First-principles data

Q: What does revTPSS give for ScBiSb₂Se₃Te₃ (space group Pm) (remark: doubtful: it includes the strain energy of another functional's geometry)?
A: The formation energy referenced to the Pm phases of Bi₂Sb₂Se₃Te₃ and Sc₂Sb₂Se₃Te₃ is 1.816 meV per atom.